Simulation summary

Q: What does r2SCAN give for Ti$_3$Ni$_3$Sb$_4$ [I-43d]?
A: The bulk modulus is 122 GPa.